First-principles data

Q: What does DFT (r2SCAN) give for a TaNi(001) slab in Pmma?
A: The E_surf is 2.46 J/m^2.

Task: estimate the optB86b-vdW result for Tl2O in P-3m1.
Answer: net magnetization 0.00 μB/atom

Q: What does DFT (r2SCAN) give for Cu2MgSnTe4 in I-4?
A: The calculated energy gap is 0.21 eV.

Q: What does DFT (r2SCAN) give for ScCoSi in Pnma?
A: The spin polarization of the current (negative for minority spin) is 0.00 %, the ωp,min over all directions is 1.14 eV, the largest principal plasma frequency is 1.52 eV, the bulk resistivity times mean free path, ρ0λ is 53.4 10⁻¹⁶ Ω m², the resistivity–mean free path product along the most favorable axis is 41.6 10⁻¹⁶ Ω m² and the ρλ along the worst axis is 71.6 10⁻¹⁶ Ω m².

Task: estimate the hybrid DFT (HSE06) result for Mg3HfTa6O20 in P2/c.
Answer: calculated energy gap 5.83 eV

Task: estimate the r2SCAN+U result for La5Mo2O12 in C2.
Answer: shear modulus G 51 GPa and elastic modulus (E) 135 GPa

Task: estimate the DFT (r2SCAN) result for a Lu3Y4Pd4(107) slab in I4/mmm.
Answer: work function 3.49 eV

Q: What does DFT (r2SCAN) give for Sc9Ti3N13 in R3?
A: The E_form is -2.01 eV atom⁻¹.